Computed values

| Crystal | Case | Functional | Remark | E_seg vs. substitutional solute in bulk Mo (E_seg < 0: segregation favored) [eV] |
|---|---|---|---|---|
| Zr at the Σ7 (321)[-111] symmetric tilt grain boundary in bcc Mo | substitutional at a Mo site 2.9 Å from the GB plane, one solute per 0.93 nm² | r²SCAN | this method missed its lab check | 0.11 |